{"compound": "Sr₂GdO₄", "space_group": "Pbam", "system": "at 300 K", "method": "r²SCAN", "lattice contribution to the thermal conductivity along a within one grain of size 100 nm [W/(m K)]": 3.1, "intragrain lattice thermal conductivity along b for a grain size of 100 nm [W/(m K)]": 3.0, "κL along c in a single 100 nm grain [W/(m K)]": 5.1}
{"compound": "orthorhombic holmium ferrite", "system": "at 300 K", "method": "r²SCAN+U", "lattice contribution to the thermal conductivity along a within one grain of size 100 nm [W/(m K)]": 3.5, "intragrain lattice thermal conductivity along b for a grain size of 100 nm [W/(m K)]": 3.6, "κL along c in a single 100 nm grain [W/(m K)]": 3.6}
{"compound": "Ca5As4", "space_group": "Cmce", "system": "at 600 K", "method": "r²SCAN+rVV10", "lattice contribution to the thermal conductivity along a within one grain of size 100 nm [W/(m K)]": 0.95, "intragrain lattice thermal conductivity along b for a grain size of 100 nm [W/(m K)]": 0.90, "κL along c in a single 100 nm grain [W/(m K)]": 1.1}
{"compound": "MgMnInO₄", "space_group": "P4₁22", "system": "at 600 K", "method": "r²SCAN+U", "lattice contribution to the thermal conductivity along a within one grain of size 100 nm [W/(m K)]": 3.7, "intragrain lattice thermal conductivity along b for a grain size of 100 nm [W/(m K)]": 3.7, "κL along c in a single 100 nm grain [W/(m K)]": 2.9}
{"compound": "ScAlO3", "space_group": "P21/m", "system": "at 300 K", "method": "r²SCAN", "lattice contribution to the thermal conductivity along a within one grain of size 100 nm [W/(m K)]": 13, "intragrain lattice thermal conductivity along b for a grain size of 100 nm [W/(m K)]": 20, "κL along c in a single 100 nm grain [W/(m K)]": 12}
{"compound": "EuSnF₇", "space_group": "P2₁", "system": "at 300 K", "method": "r²SCAN", "lattice contribution to the thermal conductivity along a within one grain of size 100 nm [W/(m K)]": 0.87, "intragrain lattice thermal conductivity along b for a grain size of 100 nm [W/(m K)]": 1.0, "κL along c in a single 100 nm grain [W/(m K)]": 0.82}
{"compound": "calcium metagermanate", "space_group": "C2/c", "system": "at 600 K", "method": "r²SCAN", "lattice contribution to the thermal conductivity along a within one grain of size 100 nm [W/(m K)]": 2.2, "intragrain lattice thermal conductivity along b for a grain size of 100 nm [W/(m K)]": 1.8, "κL along c in a single 100 nm grain [W/(m K)]": 3.1}
{"compound": "KY₂CuS₄", "space_group": "Cmcm", "system": "at 600 K", "method": "r²SCAN", "lattice contribution to the thermal conductivity along a within one grain of size 100 nm [W/(m K)]": 1.8, "intragrain lattice thermal conductivity along b for a grain size of 100 nm [W/(m K)]": 0.89, "κL along c in a single 100 nm grain [W/(m K)]": 1.1}
{"compound": "CsPaOS₂", "space_group": "P2₁/m", "system": "at 300 K", "method": "r²SCAN+rVV10", "lattice contribution to the thermal conductivity along a within one grain of size 100 nm [W/(m K)]": 0.52, "intragrain lattice thermal conductivity along b for a grain size of 100 nm [W/(m K)]": 1.9, "κL along c in a single 100 nm grain [W/(m K)]": 0.29}
{"compound": "YNbRh₂Bi₂", "space_group": "Pmn2₁", "system": "at 600 K", "method": "r²SCAN", "lattice contribution to the thermal conductivity along a within one grain of size 100 nm [W/(m K)]": 2.2, "intragrain lattice thermal conductivity along b for a grain size of 100 nm [W/(m K)]": 1.7, "κL along c in a single 100 nm grain [W/(m K)]": 2.2}
{"compound": "ZnAuF₆", "space_group": "P2₁/c", "system": "at 300 K", "method": "r²SCAN", "lattice contribution to the thermal conductivity along a within one grain of size 100 nm [W/(m K)]": 2.8, "intragrain lattice thermal conductivity along b for a grain size of 100 nm [W/(m K)]": 3.2, "κL along c in a single 100 nm grain [W/(m K)]": 2.8}
{"compound": "AgCr3O8", "space_group": "C2/m", "system": "at 600 K", "method": "r²SCAN+U", "lattice contribution to the thermal conductivity along a within one grain of size 100 nm [W/(m K)]": 1.4, "intragrain lattice thermal conductivity along b for a grain size of 100 nm [W/(m K)]": 2.0, "κL along c in a single 100 nm grain [W/(m K)]": 0.85}
{"compound": "Ca4BiPO", "space_group": "I4mm", "system": "at 300 K", "method": "r²SCAN", "lattice contribution to the thermal conductivity along a within one grain of size 100 nm [W/(m K)]": 2.0, "intragrain lattice thermal conductivity along b for a grain size of 100 nm [W/(m K)]": 2.0, "κL along c in a single 100 nm grain [W/(m K)]": 1.2}
{"compound": "Ba₂GaSbS₅", "space_group": "Pnma", "system": "at 600 K", "method": "r²SCAN+rVV10", "lattice contribution to the thermal conductivity along a within one grain of size 100 nm [W/(m K)]": 0.68, "intragrain lattice thermal conductivity along b for a grain size of 100 nm [W/(m K)]": 0.70, "κL along c in a single 100 nm grain [W/(m K)]": 0.66}
{"compound": "CuIn₃P₂S₂", "space_group": "P4̄m2", "system": "at 600 K", "method": "r²SCAN", "lattice contribution to the thermal conductivity along a within one grain of size 100 nm [W/(m K)]": 2.3, "intragrain lattice thermal conductivity along b for a grain size of 100 nm [W/(m K)]": 2.3, "κL along c in a single 100 nm grain [W/(m K)]": 1.4}
{"compound": "RbNdO₂", "space_group": "R3̄m", "system": "at 600 K", "method": "r²SCAN", "lattice contribution to the thermal conductivity along a within one grain of size 100 nm [W/(m K)]": 2.8, "intragrain lattice thermal conductivity along b for a grain size of 100 nm [W/(m K)]": 2.8, "κL along c in a single 100 nm grain [W/(m K)]": 1.2}
{"compound": "21R-SiC", "space_group": "R3m", "system": "at 300 K", "method": "r²SCAN", "lattice contribution to the thermal conductivity along a within one grain of size 100 nm [W/(m K)]": 98, "intragrain lattice thermal conductivity along b for a grain size of 100 nm [W/(m K)]": 98, "κL along c in a single 100 nm grain [W/(m K)]": 63}
{"compound": "AgMg₃(CO₃)₄", "space_group": "C2", "system": "at 300 K", "method": "r²SCAN", "lattice contribution to the thermal conductivity along a within one grain of size 100 nm [W/(m K)]": 3.0, "intragrain lattice thermal conductivity along b for a grain size of 100 nm [W/(m K)]": 2.5, "κL along c in a single 100 nm grain [W/(m K)]": 3.4}
{"compound": "AgGaSnSe₄", "space_group": "I4̄", "system": "at 600 K", "method": "r²SCAN+rVV10", "lattice contribution to the thermal conductivity along a within one grain of size 100 nm [W/(m K)]": 0.67, "intragrain lattice thermal conductivity along b for a grain size of 100 nm [W/(m K)]": 0.67, "κL along c in a single 100 nm grain [W/(m K)]": 0.75}
{"compound": "SrPdPt₂O₆", "space_group": "Cmmm", "system": "at 300 K", "method": "r²SCAN", "lattice contribution to the thermal conductivity along a within one grain of size 100 nm [W/(m K)]": 15, "intragrain lattice thermal conductivity along b for a grain size of 100 nm [W/(m K)]": 12, "κL along c in a single 100 nm grain [W/(m K)]": 24}
{"compound": "strontium metavanadate", "space_group": "Pnma", "system": "at 300 K", "method": "r²SCAN", "lattice contribution to the thermal conductivity along a within one grain of size 100 nm [W/(m K)]": 1.7, "intragrain lattice thermal conductivity along b for a grain size of 100 nm [W/(m K)]": 5.7, "κL along c in a single 100 nm grain [W/(m K)]": 1.4}
{"compound": "scheelite-type lithium scandium tetrafluoride", "system": "at 600 K", "method": "r²SCAN", "lattice contribution to the thermal conductivity along a within one grain of size 100 nm [W/(m K)]": 2.7, "intragrain lattice thermal conductivity along b for a grain size of 100 nm [W/(m K)]": 2.7, "κL along c in a single 100 nm grain [W/(m K)]": 3.0}
{"compound": "BaTb₂PdO₅", "space_group": "P4/mbm", "system": "at 300 K", "method": "r²SCAN", "lattice contribution to the thermal conductivity along a within one grain of size 100 nm [W/(m K)]": 2.5, "intragrain lattice thermal conductivity along b for a grain size of 100 nm [W/(m K)]": 2.5, "κL along c in a single 100 nm grain [W/(m K)]": 3.1}
{"compound": "Nb₂FePtSn₂", "space_group": "I4̄2d", "system": "at 600 K", "method": "r²SCAN", "lattice contribution to the thermal conductivity along a within one grain of size 100 nm [W/(m K)]": 3.3, "intragrain lattice thermal conductivity along b for a grain size of 100 nm [W/(m K)]": 3.3, "κL along c in a single 100 nm grain [W/(m K)]": 3.1}
{"compound": "protoenstatite (magnesium metasilicate)", "system": "at 300 K", "method": "r²SCAN", "lattice contribution to the thermal conductivity along a within one grain of size 100 nm [W/(m K)]": 2.9, "intragrain lattice thermal conductivity along b for a grain size of 100 nm [W/(m K)]": 3.0, "κL along c in a single 100 nm grain [W/(m K)]": 7.3}
{"compound": "CuRhSnSe₄", "space_group": "Imma", "system": "at 300 K", "method": "r²SCAN", "lattice contribution to the thermal conductivity along a within one grain of size 100 nm [W/(m K)]": 2.4, "intragrain lattice thermal conductivity along b for a grain size of 100 nm [W/(m K)]": 2.7, "κL along c in a single 100 nm grain [W/(m K)]": 2.2}
{"compound": "MnV(PO₄)₂F₂", "space_group": "P1̄", "system": "at 300 K", "method": "r²SCAN+U", "lattice contribution to the thermal conductivity along a within one grain of size 100 nm [W/(m K)]": 5.6, "intragrain lattice thermal conductivity along b for a grain size of 100 nm [W/(m K)]": 4.8, "κL along c in a single 100 nm grain [W/(m K)]": 4.9}
{"compound": "SrPtTeO₆", "space_group": "P312", "system": "at 300 K", "method": "r²SCAN", "lattice contribution to the thermal conductivity along a within one grain of size 100 nm [W/(m K)]": 8.3, "intragrain lattice thermal conductivity along b for a grain size of 100 nm [W/(m K)]": 8.3, "κL along c in a single 100 nm grain [W/(m K)]": 2.8}
{"compound": "Ba₃MgIr₂O₉", "space_group": "P3̄m1", "system": "at 300 K", "method": "r²SCAN", "remark": "metallic, and in good metals electrons carry most of the heat; the lattice part leaves out scattering by electrons, so may be too high", "lattice contribution to the thermal conductivity along a within one grain of size 100 nm [W/(m K)]": 4.4, "intragrain lattice thermal conductivity along b for a grain size of 100 nm [W/(m K)]": 4.4, "κL along c in a single 100 nm grain [W/(m K)]": 3.7}
{"compound": "CuMgRhO₄", "space_group": "Imma", "system": "at 600 K", "method": "r²SCAN", "lattice contribution to the thermal conductivity along a within one grain of size 100 nm [W/(m K)]": 5.1, "intragrain lattice thermal conductivity along b for a grain size of 100 nm [W/(m K)]": 7.0, "κL along c in a single 100 nm grain [W/(m K)]": 5.1}
{"compound": "Ba₃LaInS₆", "space_group": "R3̄c", "system": "at 300 K", "method": "r²SCAN+rVV10", "lattice contribution to the thermal conductivity along a within one grain of size 100 nm [W/(m K)]": 1.1, "intragrain lattice thermal conductivity along b for a grain size of 100 nm [W/(m K)]": 1.1, "κL along c in a single 100 nm grain [W/(m K)]": 1.7}
{"compound": "LiCdBO3", "space_group": "P-6", "system": "at 300 K", "method": "r²SCAN", "lattice contribution to the thermal conductivity along a within one grain of size 100 nm [W/(m K)]": 2.6, "intragrain lattice thermal conductivity along b for a grain size of 100 nm [W/(m K)]": 2.6, "κL along c in a single 100 nm grain [W/(m K)]": 9.0}